DFT results

- Cu$_{2}$La$_{2}$P$_{3}$ [P$\bar{1}$, No. 2], point defect Sb$_{P}$ (8-fold site), 1 in 12: DFT (r2SCAN) cell parameter a 4.128 Å, lattice parameter b 7.952 Å, lattice parameter c 9.480 Å, average nearest-neighbor distance at the 2-coordinate dopant site 2.645 Å, relative change in volume per atom 2.587 %
- BaCrO$_{4}$ [Cmcm, No. 63]: hybrid DFT (HSE06) cell parameter a 7.833 Å, lattice parameter b 6.920 Å, lattice parameter c 7.990 Å, ρ 3.885 g/cm3, average nearest-neighbor distance ⟨d$_{NN}$⟩ 1.810 Å, shortest nearest-neighbor distance 1.630 Å [observed: BaCrO4 (orthorhombic, Pnma): density = 4.5 g/cm³ (298 K)]
- AgLi$_{5}$O$_{4}$ [C2/m, No. 12]: hybrid DFT (HSE06) cell parameter a 4.668 Å, lattice parameter b 9.486 Å, lattice parameter c 4.660 Å, ρ 3.408 g/cm3, average nearest-neighbor distance ⟨d$_{NN}$⟩ 1.951 Å, avg. distance from Ag to its 4 NNs 1.989 Å
- MoSSe$_{3}$W [Pm, No. 6]: HSE06+D3 cell parameter a 5.602 Å, lattice parameter b 3.234 Å, lattice parameter c 6.781 Å, ρ 7.713 g/cm3, average nearest-neighbor distance ⟨d$_{NN}$⟩ 2.450 Å, avg. distance from Se to its 3 NNs 2.508 Å
- Al2PAs [P1]: DFT (r2SCAN) cell parameter a 3.933 Å, lattice parameter b 6.813 Å, lattice parameter c 13.51 Å
- wolframite-type ScNbO4 [P2/c], Ir substituting for Sc, 1 in 8: DFT (r2SCAN) cell parameter a 4.800 Å, lattice parameter b 5.689 Å, lattice parameter c 5.090 Å, average nearest-neighbor distance at the 6-coordinate dopant site 2.055 Å, relative change in volume per atom -0.467 %
- RuZr$_{5}$ [C2/m, No. 12]: DFT (r2SCAN) cell parameter a 11.01 Å, lattice parameter b 3.318 Å, lattice parameter c 7.393 Å
- CSc$_{4}$Se$_{3}$ [Cmmm, No. 65], point defect Y$_{Sc}$ (12-fold site), 1 in 16: DFT (r2SCAN) cell parameter a 7.630 Å, lattice parameter b 10.65 Å, lattice parameter c 3.683 Å, mean dopant–nearest-neighbour distance 2.502 Å, relative change in volume per atom 1.388 %